Ti8O13 (R-3), (21-34) surface; r²SCAN; surface formation energy 0.9 J/m2
ZrIrSi (Pnma); r²SCAN; net magnetization 0.0 Bohr magnetons per atom
CoAlF5 (Immm); PBE0; net magnetization 0.0 Bohr magnetons per atom
ordered Hf1.5Zr0.5C (R-3m); r²SCAN; B0 147 GPa